Relaxed structures from a DFT study of the reaction SiH3Cl* → SiH3* + Cl* on Si-terminated IrSi(011) (axes b < a < c) precovered with 4.4 PF3 per nm²

They can include metastable forms and reference structures, such as a clean host or a free molecule. Learned potentials proposed many of the starting structures, and made any amorphous part.

A slab (F21Ir48P7Si48), relaxed in rev-vdW-DF2 with the first 48 atoms held:
124
Lattice="13.176 0 0 -5.5698 11.9409 0 0 0 27.5" pbc="T T F"
Si 6.923 2.416 6
Si -0.296 2.818 6
Si 2.237 5.401 6
Si 8.194 5.803 6
Si -2.449 8.386 6
Si 3.507 8.788 6
Si 6.04 11.371 6
Si -1.179 11.774 6
Ir 0.398 0.6 6.788
Ir 4.62 2.107 6.788
Ir 8.888 3.585 6.788
Ir -0.066 5.092 6.788
Ir 4.201 6.571 6.788
Ir 8.423 8.078 6.788
Ir -0.485 9.556 6.788
Ir 3.737 11.063 6.788
Ir 6.696 0.194 7.05
Ir 10.963 1.672 7.05
Ir 2.009 3.179 7.05
Ir 6.277 4.657 7.05
Ir -2.677 6.164 7.05
Ir 1.59 7.643 7.05
Ir 5.812 9.15 7.05
Ir -3.096 10.628 7.05
Si 2.703 0.961 7.837
Si 8.66 1.364 7.837
Si 11.193 3.947 7.837
Si 3.973 4.349 7.837
Si 6.506 6.932 7.837
Si -0.713 7.334 7.837
Si 1.82 9.917 7.837
Si 7.777 10.319 7.837
Si 12.434 0.724 8.916
Si 5.215 1.126 8.916
Si 7.747 3.709 8.916
Si 0.528 4.111 8.916
Si 3.061 6.694 8.916
Si 9.018 7.096 8.916
Si -1.625 9.68 8.916
Si 4.331 10.082 8.916
Ir 10.131 0.415 9.704
Ir 1.222 1.894 9.704
Ir 5.444 3.401 9.704
Ir 9.712 4.879 9.704
Ir 0.758 6.386 9.704
Ir 5.025 7.864 9.704
Ir -3.929 9.371 9.704
Ir 0.339 10.849 9.704
Ir 3.302 0.003 9.894
Ir 7.541 1.504 9.904
Ir -1.378 2.989 9.904
Ir 2.846 4.494 9.912
Ir 7.101 5.968 9.904
Ir -1.837 7.464 9.905
Ir 2.421 8.951 9.904
Ir 6.649 10.451 9.901
Si 3.509 2.28 10.707
Si 9.473 2.678 10.76
Si -1.128 5.233 10.791
Si 4.782 5.664 10.788
Si 7.348 8.213 10.767
Si 0.105 8.623 10.762
Si 2.689 11.19 10.758
Si -4.614 11.651 10.765
Si 6.194 2.482 11.822
Si 8.552 5.151 11.841
Si -3.178 8.421 11.844
Si -0.792 11.057 11.828
Si 0.083 2.147 11.873
Si 1.449 5.462 11.884
Si 3.877 8.097 11.866
Si 5.293 11.414 11.852
Ir 6.897 0.254 12.476
Ir 10.954 1.877 12.506
Ir 6.281 4.853 12.54
Ir -2.498 6.247 12.539
Ir 1.577 7.841 12.534
Ir 5.999 9.209 12.524
Ir -3.11 10.812 12.464
Ir 2.153 3.271 12.579
Ir 4.206 1.302 12.74
Ir 8.304 2.833 13.19
Ir -0.495 4.306 13.21
Ir 3.65 5.844 13.177
Ir 8.026 7.264 13.214
Ir -1.025 8.889 13.225
Ir 3.341 10.252 13.198
Ir 7.454 11.826 13.158
Si 4.442 3.572 13.32
Si 10.322 4.043 13.339
Si 8.239 9.593 13.319
Si 1.004 10.034 13.331
Si 9.127 0.638 13.351
Si 1.912 1.053 13.376
Si -0.288 6.651 13.438
Si 5.679 7.028 13.398
P -1.573 9.618 15.24
P 7.5 2.714 15.252
P 3.195 5.721 15.339
P 8.536 6.69 15.276
P 7 11.72 15.323
P -0.44 3.862 15.374
P 3.418 9.802 15.359
F -0.897 10.995 15.635
F 6.524 1.543 15.659
F 9.013 5.243 15.725
F -3.009 9.98 15.803
F 6.663 3.886 15.904
F 11.162 0.124 15.951
F 11.717 2.836 16.015
F 1.789 6.067 15.97
F 9.688 7.454 16.027
F 2.389 8.786 16.003
F 0.855 3.374 16.124
F 3.431 4.35 16.098
F 4.711 9.295 16.098
F 7.232 10.353 16.095
F 0.282 0.664 16.283
F -0.794 5.078 16.32
F 4.086 6.598 16.302
F 3.081 11.017 16.312
F 8.549 2.531 16.413
F 7.42 6.873 16.378
F -1.061 8.787 16.479
